{"formula": "atomic H adsorbed on bare hexagonal La2O3(0001)", "case": "surface concentration 0.83E14 cm-2", "xc": "ωB97M-V//r2SCAN+rVV10", "remark": "not checked against measurements", "adsorption energy (negative if bound) [eV]": -0.53, "adsorption energy E_ads, with ½ E(H₂) as the adsorbate reference [eV]": 1.82}
{"formula": "gas-phase dissociation GeCl2(NMe3)⁻ (in loosely held pieces) → GeCl(NMe3) + Cl⁻", "xc": "ωB97M-V//ωB97X-D3(BJ)", "remark": "not checked against measurements", "fragmentation energy at 0 K [eV]": 1.11}
{"formula": "chlorine-on-oxygen substitutional defect in amorphous indium-gallium-zinc oxide (In:Ga:Zn molar ratio of 1:4:1)", "case": "O site originally coordinated by two Zn (1.96, 1.98 Å), Ga (2.02 Å) and In (2.17 Å), EF at the CBM, referenced to ½Cl₂ and ½O₂", "xc": "HSE06 (relaxed in HSE06)", "remark": "a learned potential made the glass; not checked against measurements; one site in one model", "E_f (q = +1) [eV]": 2.49, "E_f (q = -1) [eV]": 3.55}
{"formula": "aqueous cleavage of the Si-O bond of SiF2-O in the ring SiF2O(SiH2O)4 (a cluster model of SiO2) by acid hydrolysis with H3O⁺", "case": "with 3 extra explicit water molecules and 1 M etchant, via an associative route", "xc": "ωB97M-V/SMD//B3LYP-D4", "remark": "this method missed its lab check; probably too high, as the hydronium must stay beside the bond", "ΔG‡ at 25 °C (maximum rise in G from the reactants or any prior minimum) [kJ mol⁻¹]": 77.9, "log10 of the Eyring rate constant per bond (s⁻¹) at 25 °C and 1 M etchant": -0.9, "log k2 (Eyring, per bond, k2 in M⁻¹ s⁻¹, 25 °C, infinite dilution)": -0.9}